DFT results

optPBE-vdW predicts that a neutral In monovacancy (V_In) (site 1 of 3) in AlIn₅ (Cmmm) (36 atoms/cell) has a density of states within about 0.4 eV of the Fermi level of 0.476 states/eV per atom.
HSEsol gives Cu₄Ni₄Pd(001) (I4/mmm) (5.3 Å thick) a net magnetic moment of 0.4 μB/atom.
r2SCAN meta-GGA gives NiRh₄Zn(010) (C2/m) (3.9 Å thick) a work function of 4.2 eV.
r2SCAN meta-GGA predicts that Ge3P4 (P-43m) has a lattice constant a of 5.227 Å.
r2SCAN meta-GGA predicts that the (001) surface of RaPo (Fm-3m) (14.6 Å film) has an ionization energy of 4.3 eV.
PET-OMat-S+D3(BJ) (machine-learned potential) gives a Cl dopant on a Se site (Cl_Se) in Al₂Se₄Te (I4/m) (1 in every 16 substituted) a substitution energy of -0.4 eV.
HSE06+D3 gives Br₆Mg₂Ni (C2/m) a theoretical band gap of 3.5 eV.
DFT (PBEsol) predicts that a (100) film of SnTi₅ (thickness ≈ 8 Å, Hf substituted for the outermost Ti) has a work function of 4.2 eV.
HSE06 hybrid DFT gives Na₆OTe₂(101̄0) (P3̄m1) (17.6 Å thick) a mean distance to the nearest neighbour of 2.485 Å, a distance between the film's outermost nuclei of 15.70 Å and a shortest distance between two atoms of 2.221 Å.
HSE06 hybrid DFT predicts that LiSr4Bi3O12 (Im-3m) has a formation energy of -1.8 eV/atom.
DFT (PBEsol) gives Al₅Co₂Ni(100) (I4mm) (9.9 Å thick) a density of states within about 0.2 eV of the Fermi level of 0.515 states/eV per atom.
DFT (PBEsol) gives Ni5O8 (C2/m) (remark: not the ground state; doubtful) a volume of 9 Å³/atom.
r2SCAN meta-GGA predicts that In₃NiRh₂Y₃(101̄0) (P6̄2m) (19.3 Å thick) has a mean distance to the nearest neighbour of 2.779 Å, a distance between the film's outermost nuclei of 17.80 Å and a shortest distance between two atoms of 2.654 Å.
PET-MAD-S 1.6 (machine-learned potential) predicts that HgPb₂Sr₄ (R3̄m) has a formation energy of -0.7 eV/atom.
MS-PBEl predicts that a (11-20) film of Cu₂PdY₄Zn (approximately 7 Å thick, {110} in cubic notation, with gold replacing the outermost copper) has a work function of 3.3 eV.
r2SCAN meta-GGA gives ordered Zr₃Al₀.₅Ga₀.₅N (Amm2) a theoretical band gap of 0.0 eV.
r2SCAN+SOC gives a Ta dopant on a Nb site (Ta_Nb) (4-fold site) in Nb₃S (C2) (1 in every 24 substituted) a density of states within about 0.4 eV of the Fermi level of 0.577 states/eV per atom.
r2SCAN meta-GGA predicts that a Ga dopant on a Zn site (Ga_Zn) (site 3 of 6) in ordered Mg₀.₂₅Zn₀.₇₅S₀.₆₂₅Se₀.₃₇₅ (P3m1) (1 in every 18 substituted) has a lattice constant a of 3.946 Å, a lattice constant c of 25.76 Å, a mean distance from the doped site to its 4 nearest neighbours of 2.527 Å and a change in volume per atom of 0.924 %.
LDA (VWN) predicts that the (11-20) surface of anti-CdCl2-type Cs2O (R-3m) (12.4 Å film) (remark: doubtful: it includes the strain energy of another functional's geometry) has a surface energy of 0.3 J/m2.
HSE06 hybrid DFT predicts that a neutral Tl monovacancy (V_Tl) in I₄KRb₂Tl (P2/m) (32 atoms/cell) (remark: doubtful: the k-mesh, or the interpolation on it, may be too coarse) has a theoretical widest gap near the Fermi level of 4.077 eV.
DFT (PBEsol) gives Ru₂Si₂U(100) (I4/mmm) (8.2 Å thick) (remark: not the ground state) a density of states within about 0.2 eV of the Fermi level of 1.668 states/eV per atom, a spin polarisation near the Fermi level of 57.19 % and a largest spin moment on one atom of 1.787 μB.
r2SCAN meta-GGA predicts that a Br dopant on a Se site (Br_Se) (site 5 of 5) in Hg₆SSe₅ (P1) (1 in every 10 substituted) has a substitution energy of -0.2 eV.
DFT (PBEsol) predicts that a Ca dopant on an Y site (Ca_Y) (site 2 of 2) in Pt₁₂ScY₃ (P4/mmm) (1 in every 6 substituted) has a density of states within about 0.4 eV of the Fermi level of 0.655 states/eV per atom.
r2SCAN meta-GGA gives Au₂Cu₂PdZn₂ (C2/m) a volume of 14 Å³/atom.